DFT results

ordered Na₀.₅Li₀.₅TaO₃ (space group R32, rhombohedral) by DFT-r2SCAN → energy of mixing from LiTaO3 and NaTaO3 in the R-3c structure 19.68 meV/atom